Computed values

cleavage of the Si-O bond in the HSQ model cluster SiH2(OSiH3)-OSiH3 by aqueous F⁻, 3 additional explicit water molecules, 1 M etchant, associative mechanism / DLPNO-CCSD(T)/CBS//B3LYP-D4 plus ωB97M-V/SMD solvation (remark: this method missed its lab check) / Gibbs free energy of association of the separated reactants into the reactant complex at 25 °C 31.0 kJ mol⁻¹ / Gibbs free energy change for forming the intermediate adduct from the separated reactants at 25 °C 29.0 kJ mol⁻¹ / relative Gibbs energy of the post-reaction complex (25 °C, separated reactants as zero) 38.0 kJ mol⁻¹
aqueous cleavage of the Si-O bond of SiH(CH3)2-OSiH3 (a cluster model of a silylated oxide or low-k film) by HF, 3 additional explicit water molecules, 1 M etchant, associative mechanism / ωB97M-V/SMD//B3LYP-D4 (remark: this method missed its lab check) / Gibbs free energy of association of the separated reactants into the reactant complex at 25 °C 28.8 kJ mol⁻¹ / Gibbs free energy change for forming the intermediate adduct from the separated reactants at 25 °C 81.9 kJ mol⁻¹ / ΔG_TS2 (Si-O breaking + 2 H transfers, T = 25 °C, relative to the free reactants) 85.9 kJ mol⁻¹ / relative Gibbs energy of the post-reaction complex (25 °C, separated reactants as zero) 20.6 kJ mol⁻¹
aqueous cleavage of the Sn-O bond of Sn(CH3)(OH)2-OSn(OH)2CH3 (a cluster model of a tin-oxo resist) by water, neat H₂O, hydrolytic route, 3 added explicit H₂O / r²SCAN-D4/SMD//B3LYP-D4 (remark: this method missed its lab check; includes the metal's uptake of water; the metal may hold too few waters; forms with a further bridge, which can be much lower, were left out) / Gibbs free energy of association of the separated reactants into the reactant complex at 25 °C -24.4 kJ mol⁻¹ / ΔG‡ (Sn–O cleavage, 25 °C, vs. separated reactants) -7.0 kJ mol⁻¹ / relative Gibbs energy of the post-reaction complex (25 °C, separated reactants as zero) -15.5 kJ mol⁻¹
aqueous reaction Si(NH2)2(OH)-NHSiH3 + OH⁻ (Si–N scission, SiN_x cluster model), 6 additional explicit water molecules, 1 M etchant, associative mechanism / ωB97M-V/SMD//B3LYP-D4 (remark: this method missed its lab check) / Gibbs free energy of association of the separated reactants into the reactant complex at 25 °C -4.6 kJ mol⁻¹ / Gibbs free energy of the first transition state (Si-O bond formation and H transfer) relative to the separated reactants at 25 °C 48.9 kJ mol⁻¹ / ΔG for forming the first intermediate, an adduct, from the separate reactants at 25 °C 13.2 kJ mol⁻¹ / free energy of the hydrogen-transfer transition state TS2 with respect to the isolated reactants at 25 °C 37.2 kJ mol⁻¹ / G(INT2, adduct) − G(separated reactants) at 25 °C 1.4 kJ mol⁻¹ / free energy of adduct intermediate IM3 with respect to the isolated reactants at 25 °C -8.0 kJ mol⁻¹
aqueous-phase scission of the germanium–oxygen bond in Ge(OH)3-OGe(OH)3 (a molecular model for GeO2) by the HF2⁻ ion, 2 additional explicit water molecules, 1 M etchant, associative mechanism / ωB97M-V/C-PCM//B3LYP-D4 (remark: this method missed its lab check) / Gibbs free energy of association of the separated reactants into the reactant complex at 25 °C -7.6 kJ mol⁻¹ / Gibbs free energy of the first transition state (Ge-F bond formation and H transfer) relative to the separated reactants at 25 °C -1.0 kJ mol⁻¹ / Gibbs free energy change for forming the intermediate adduct from the separated reactants at 25 °C -11.8 kJ mol⁻¹ / Gibbs free energy of TS2 (Ge–O bond cleavage with H transfer) relative to the separated reactants at 25 °C 6.7 kJ mol⁻¹ / relative Gibbs energy of the post-reaction complex (25 °C, separated reactants as zero) -32.2 kJ mol⁻¹
the aqueous cleavage of the Si-P bond of SiH2(OH)-PH2 (a cluster model of phosphorus-doped silicon) by F⁻ with NH4⁺, 3 further explicit waters, etchant at 1 mol/L, its parts already together, associative path / PBE0-D3(BJ)/SMD//B3LYP-D4 (remark: this method missed its lab check) / Gibbs free energy of association of the separated reactants into the reactant complex at 25 °C 13.7 kJ mol⁻¹ / G(TS1) − G(separated reactants) for Si–F formation at 25 °C 40.7 kJ mol⁻¹ / ΔG for forming the first intermediate, an adduct, from the separate reactants at 25 °C 29.4 kJ mol⁻¹ / G(TS2) − G(separated reactants) for the Si–P bond-breaking step at 25 °C 45.3 kJ mol⁻¹ / G(INT2) − G(separated reactants) at 25 °C (bond broken, new group on the center) 26.8 kJ mol⁻¹ / relative Gibbs energy of the post-reaction complex (25 °C, separated reactants as zero) -38.0 kJ mol⁻¹
aqueous oxidation of the Si-H bond of SiH3-H by peracetic acid with HF, one-step oxidation mechanism, with 3 additional explicit waters, etchant as a preformed complex at 1 M / ωB97M-V/SMD//B3LYP-D4 (remark: this method missed its lab check) / Gibbs free energy of association of the separated reactants into the reactant complex at 25 °C 22.7 kJ mol⁻¹ / free energy barrier from the separated reactants at 25 °C for forming Si–O and H–O bonds and breaking Si–H and O–O bonds with transfer of 4 H 139.7 kJ mol⁻¹ / relative Gibbs energy of the post-reaction complex (25 °C, separated reactants as zero) -401.7 kJ mol⁻¹
the aqueous cleavage of the Si-Br bond of Si(SiH3)3-Br (a cluster model of silicon after a halogen's etch) by HF2⁻, 2 further explicit waters, etchant at 1 mol/L, associative path / PBE0-D3(BJ)/SMD//B3LYP-D4 (remark: this method missed its lab check) / Gibbs free energy of association of the separated reactants into the reactant complex at 25 °C 22.4 kJ mol⁻¹ / Gibbs free energy change for forming the intermediate adduct from the separated reactants at 25 °C -8.1 kJ mol⁻¹ / relative Gibbs energy of the post-reaction complex (25 °C, separated reactants as zero) -22.4 kJ mol⁻¹
Si–H bond-breaking reaction in the aqueous acid hydrolysis of SiF3-H by H3O⁺, 3 additional explicit water molecules, 1 M etchant, associative mechanism / PBE0-D3(BJ)/SMD//B3LYP-D4 (remark: this method missed its lab check; probably too high, as the hydronium must stay beside the bond) / Gibbs free energy of association of the separated reactants into the reactant complex at 25 °C 36.4 kJ mol⁻¹ / Gibbs energy of the first transition state relative to the separated reactants (2 Si-O bonds form and H transfer, 25 °C) 95.7 kJ/mol / Gibbs free energy change for forming the intermediate adduct from the separated reactants at 25 °C 69.6 kJ mol⁻¹ / Gibbs free energy ΔG at 25 °C of the second transition state, in which the Si–H bond breaks and hydrogen is transferred, referenced to infinitely separated reactants 106.1 kJ mol⁻¹ / relative Gibbs energy of the post-reaction complex (25 °C, separated reactants as zero) -37.1 kJ mol⁻¹
NH3-assisted hydrolysis of the Si–N bond in the silicon nitride cluster model Si(NHSiH3)(NH2)2-NHSiH3 in aqueous solution, 3 additional explicit water molecules, 1 M etchant, associative mechanism / LC-ωPBE-D3(BJ)/SMD//B3LYP-D4 (remark: this method missed its lab check) / Gibbs free energy of association of the separated reactants into the reactant complex at 25 °C 22.8 kJ mol⁻¹ / Gibbs free energy of the first transition state (Si-O bond formation and H transfer) relative to the separated reactants at 25 °C 63.8 kJ mol⁻¹ / ΔG for forming the first intermediate, an adduct, from the separate reactants at 25 °C 63.3 kJ mol⁻¹ / G(INT2, adduct) − G(separated reactants) at 25 °C 2.5 kJ mol⁻¹ / Gibbs free energy of TS3 (2 H transfers) relative to the separated reactants at 25 °C 43.0 kJ mol⁻¹ / free energy of adduct intermediate IM3 with respect to the isolated reactants at 25 °C 29.6 kJ mol⁻¹
Si-N bond-breaking reaction in wet etching of silicon nitride by aqueous F⁻ (cluster model SiF3-NHSiH3), 4 additional explicit water molecules, 1 M etchant, associative mechanism / r²SCAN-D4/SMD//B3LYP-D4 (remark: this method missed its lab check) / Gibbs free energy of association of the separated reactants into the reactant complex at 25 °C 12.1 kJ mol⁻¹ / G(TS1) − G(separated reactants) for Si–F formation at 25 °C 18.2 kJ mol⁻¹ / ΔG for forming the first intermediate, an adduct, from the separate reactants at 25 °C -37.6 kJ mol⁻¹ / G_rel(TS2) at 25 °C (Si–O bond making, isolated reactants = 0) -2.7 kJ mol⁻¹ / G(INT2, adduct) − G(separated reactants) at 25 °C -11.5 kJ mol⁻¹ / Gibbs free energy of TS3 (2 H transfers) relative to the separated reactants at 25 °C -6.3 kJ mol⁻¹
the aqueous cleavage of the Sc-O bond of Sc(OH)2(H2O)-OSc(OH)2(H2O) (a cluster model of Sc2O3) by F⁻, 3 further explicit waters, etchant at 1 mol/L, a path on which the metal first binds the new group / ωB97M-V/C-PCM//B3LYP-D4 (remark: this method missed its lab check; includes the metal's uptake of water; the metal may hold too few waters; forms with a further bridge, which can be much lower, were left out) / Gibbs free energy of association of the separated reactants into the reactant complex at 25 °C -84.5 kJ mol⁻¹ / G(TS1) − G(separated reactants) for Sc–F formation at 25 °C -55.5 kJ mol⁻¹ / Gibbs free energy of TS2 (Sc–O bond cleavage with H transfer) relative to the separated reactants at 25 °C -85.5 kJ mol⁻¹ / relative Gibbs energy of the post-reaction complex (25 °C, separated reactants as zero) -92.7 kJ mol⁻¹
Si-H bond cleavage of cluster SiH2(GeH3)-H (SiGe model) by H2O(aq) helped by H3PO4, 3 more waters included explicitly, 1 mol dm⁻³ etchant, proceeds directly with no adduct / ωB97M-V/C-PCM//B3LYP-D4 (remark: this method missed its lab check) / Gibbs free energy of association of the separated reactants into the reactant complex at 25 °C 39.6 kJ mol⁻¹ / activation free energy ΔG‡ for Si–H scission with Si–O bond formation and 4 H transfers at 25 °C (referenced to infinitely separated reactants) 146.8 kJ mol⁻¹ / relative Gibbs energy of the post-reaction complex (25 °C, separated reactants as zero) -24.6 kJ mol⁻¹
Ge-Si bond oxidation of the SiGe model cluster Ge(OH)3-SiH3 by aqueous peroxyacetic acid/HF, 3 additional explicit water molecules, 1 M preassociated etchant, stepwise oxidation / ωB97M-V/SMD//B3LYP-D4 (remark: this method missed its lab check) / Gibbs free energy of association of the separated reactants into the reactant complex at 25 °C 19.9 kJ mol⁻¹ / G(TS1) − G(separated reactants) for Ge–F formation at 25 °C 50.6 kJ mol⁻¹ / ΔG for forming the first intermediate, an adduct, from the separate reactants at 25 °C 35.2 kJ mol⁻¹ / Gibbs energy of the second transition state relative to the separated reactants (Si-F forms and Ge-F breaks, 25 °C) 61.7 kJ/mol / ΔG_rel of the 2nd intermediate vs. free reactants (uncleaved bond), 25 °C 43.8 kJ mol⁻¹ / Gibbs energy of the third intermediate relative to the separated reactants (with the bond whole, 25 °C) 38.1 kJ/mol
aqueous-phase reaction of H3PO4, aided by H3O⁺, with the silicon nitride model compound Si(NH2)2(OH)-NH2 to break the Si–N bond, 3 extra explicit H2O, [preassociated etchant] = 1 M, associative mechanism / r²SCAN-D4/SMD//B3LYP-D4 (remark: this method missed its lab check) / Gibbs free energy of association of the separated reactants into the reactant complex at 25 °C -45.8 kJ mol⁻¹ / ΔG for forming the first intermediate, an adduct, from the separate reactants at 25 °C -110.4 kJ mol⁻¹ / free energy of the hydrogen-transfer transition state TS2 with respect to the isolated reactants at 25 °C -102.5 kJ mol⁻¹ / G(INT2, adduct) − G(separated reactants) at 25 °C -110.2 kJ mol⁻¹ / Gibbs energy ΔG of transition state 3 (silicon–oxygen bond formation) at 25 °C with respect to the reactants at infinite separation -75.6 kJ mol⁻¹ / free energy of adduct intermediate IM3 with respect to the isolated reactants at 25 °C -127.0 kJ mol⁻¹
aqueous-phase scission of the tantalum–oxygen bond in TaO(OH)2-OTaO(OH)2 (a molecular model for Ta2O5) by the OH⁻ ion, explicit solvation by 3 extra waters, 1 molar etchant, hydrolytic mechanism / r²SCAN-D4/SMD//B3LYP-D4 (remark: this method missed its lab check; includes the metal's uptake of water; the metal may hold too few waters; forms with a further bridge, which can be much lower, were left out) / Gibbs free energy of association of the separated reactants into the reactant complex at 25 °C -135.0 kJ mol⁻¹ / ΔG‡ (Ta–O cleavage, 25 °C, vs. separated reactants) -85.1 kJ mol⁻¹ / relative Gibbs energy of the post-reaction complex (25 °C, separated reactants as zero) -91.9 kJ mol⁻¹
the aqueous cleavage of the Si-Si bond of Si(OH)3-SiH2PH2 (a cluster model of phosphorus-doped silicon) by HF2⁻, 3 further explicit waters, etchant at 1 mol/L, associative path / PBE0-D3(BJ)/SMD//B3LYP-D4 (remark: this method missed its lab check) / Gibbs free energy of association of the separated reactants into the reactant complex at 25 °C 7.7 kJ mol⁻¹ / Gibbs free energy of the first transition state (Si-F bond formation and H transfer) relative to the separated reactants at 25 °C 51.6 kJ mol⁻¹ / ΔG for forming the first intermediate, an adduct, from the separate reactants at 25 °C 38.1 kJ mol⁻¹ / ΔG(TS2, Si–Si cleavage) vs. separated reactants at 25 °C 58.3 kJ mol⁻¹ / G(INT2) − G(separated reactants) at 25 °C (bond broken, new group on the center) 27.4 kJ mol⁻¹ / relative Gibbs energy of the post-reaction complex (25 °C, separated reactants as zero) -93.9 kJ mol⁻¹
aqueous-phase Si–Br bond breaking by F⁻ attack on a Si(SiH3)3–Br cluster representing silicon after halogen etching, no extra explicit H2O, [etchant] = 1 M, direct route, no adduct / DLPNO-CCSD(T)/CBS//B3LYP-D4 plus ωB97M-V/SMD solvation (remark: this method missed its lab check; with so few waters the separated reactants lie too high, so the etchant seems too reactive) / Gibbs free energy of association of the separated reactants into the reactant complex at 25 °C 17.2 kJ mol⁻¹ / relative Gibbs energy of the post-reaction complex (25 °C, separated reactants as zero) -115.9 kJ mol⁻¹
wet-etch reaction in which aqueous F⁻ breaks the Si-Si bond of silicon modeled as a Si(SiH3)F2-SiH3 cluster, 6 additional explicit water molecules, 1 M etchant, associative mechanism / LC-ωPBE-D3(BJ)/SMD//B3LYP-D4 (remark: this method missed its lab check) / Gibbs free energy of association of the separated reactants into the reactant complex at 25 °C 10.5 kJ mol⁻¹ / Gibbs energy of the first transition state relative to the separated reactants (Si-F forms and Si-O forms, 25 °C) 47.5 kJ/mol / ΔG for forming the first intermediate, an adduct, from the separate reactants at 25 °C 18.8 kJ mol⁻¹ / ΔG(TS2, Si–Si cleavage) vs. separated reactants at 25 °C 67.5 kJ mol⁻¹ / G(INT2) − G(separated reactants) at 25 °C (bond broken, new group on the center) 48.2 kJ mol⁻¹ / TS3 free energy referenced to the free reactants (H transfer, 25 °C) 46.7 kJ mol⁻¹
neutral Al–P bond hydrolysis in Al(OH)2(H2O)–PH2 (AlP cluster model) in water, neat H₂O, hydrolytic route, 3 added explicit H₂O / ωB97M-V/SMD//B3LYP-D4 (remark: this method missed its lab check; includes the metal's uptake of water; the metal may hold too few waters) / Gibbs free energy of association of the separated reactants into the reactant complex at 25 °C -13.6 kJ mol⁻¹ / Gibbs energy of the transition state relative to the separated reactants (Al-P breaking and H transfer, 25 °C) 33.8 kJ mol⁻¹ / relative Gibbs energy of the post-reaction complex (25 °C, separated reactants as zero) -85.8 kJ mol⁻¹
Si-N cleavage reaction in the SiN_x wet etch by aqueous HF (model cluster SiF3-NHSiH3), 4 additional explicit water molecules, 1 M etchant, associative mechanism / LC-ωPBE-D3(BJ)/SMD//B3LYP-D4 (remark: this method missed its lab check) / Gibbs free energy of association of the separated reactants into the reactant complex at 25 °C 29.7 kJ mol⁻¹ / Gibbs free energy of the first transition state (Si-F bond formation and H transfer) relative to the separated reactants at 25 °C 34.1 kJ mol⁻¹ / ΔG for forming the first intermediate, an adduct, from the separate reactants at 25 °C -4.9 kJ mol⁻¹ / free energy of the hydrogen-transfer transition state TS2 with respect to the isolated reactants at 25 °C -2.1 kJ mol⁻¹ / G(INT2, adduct) − G(separated reactants) at 25 °C -17.5 kJ mol⁻¹ / Gibbs energy ΔG of transition state 3 (silicon–oxygen bond formation) at 25 °C with respect to the reactants at infinite separation -4.3 kJ mol⁻¹
the aqueous cleavage of the Si-O bond of Si(OH)3-OC2H5 (a cluster model of deposited SiO2) by OH⁻, 3 further explicit waters, etchant at 1 mol/L, associative path / PBE0-D3(BJ)/SMD//B3LYP-D4 (remark: this method missed its lab check) / Gibbs free energy of association of the separated reactants into the reactant complex at 25 °C -8.5 kJ mol⁻¹ / G(TS1) − G(separated reactants) for Si–O formation at 25 °C 44.4 kJ mol⁻¹ / Gibbs free energy change for forming the intermediate adduct from the separated reactants at 25 °C 20.5 kJ mol⁻¹ / G(TS2) − G(separated reactants) for the Si–O bond-breaking step at 25 °C 40.1 kJ mol⁻¹ / relative Gibbs energy of the post-reaction complex (25 °C, separated reactants as zero) -15.9 kJ mol⁻¹
aqueous cleavage of the Si-O bond of Si(OH)3-OSi(CH3)3 (a cluster model of a silylated oxide or low-k film) by HF, 3 additional explicit water molecules, 1 M etchant, associative mechanism / PBE0-D3(BJ)/SMD//B3LYP-D4 (remark: this method missed its lab check) / Gibbs free energy of association of the separated reactants into the reactant complex at 25 °C 11.8 kJ mol⁻¹ / relative Gibbs free energy of TS1 (Si-F bond forming and 2 H transfers, 25 °C, separated reactants set to zero) 62.9 kJ mol⁻¹ / ΔG for forming the first intermediate, an adduct, from the separate reactants at 25 °C 53.5 kJ mol⁻¹ / G(INT2, adduct) − G(separated reactants) at 25 °C 40.1 kJ mol⁻¹ / TS3 free energy vs. free reactants (Si-O bond rupture, 25 °C) 46.9 kJ mol⁻¹ / relative Gibbs energy of the post-reaction complex (25 °C, separated reactants as zero) 11.0 kJ mol⁻¹
aqueous reaction in which F⁻ breaks the Ge-Ge bond of the Ge model cluster Ge(GeH3)(OH)2-GeH3, no additional explicit H2O molecules, 1 mol/L etchant, associative route / PBE0-D3(BJ)/SMD//B3LYP-D4 (remark: this method missed its lab check; with so few waters the separated reactants lie too high, so the etchant seems too reactive) / Gibbs free energy of association of the separated reactants into the reactant complex at 25 °C -26.0 kJ mol⁻¹ / G(TS1) − G(separated reactants) for Ge–F formation at 25 °C -7.5 kJ mol⁻¹ / ΔG for forming the first intermediate, an adduct, from the separate reactants at 25 °C -20.5 kJ mol⁻¹ / ΔG(TS2, Ge–Ge cleavage) vs. separated reactants at 25 °C 25.7 kJ mol⁻¹ / G(INT2) − G(separated reactants) at 25 °C (bond broken, new group on the center) 19.2 kJ mol⁻¹ / TS3 free energy referenced to the free reactants (H transfer, 25 °C) 42.9 kJ mol⁻¹